Simulation summary

HSE06 gives Na2PdIBr6 [No. 1] a sizes of the largest moments within atomic spheres (Pd) of 0.54 μB and a sizes of the largest moments within atomic spheres (Br) of 0.13 μB. HSE06 gives K3PbCe2S6 [C2/m] a sizes of the largest moments within atomic spheres (Ce) of 0.65 μB.